- orthorhombic CdIn5Pd2 [No. 38]: AM05 (remark: doubtful: it includes the strain energy of another functional's geometry) E_mix (ref. PdIn3 and PdCd3, both Cmcm) -6.507 meV/atom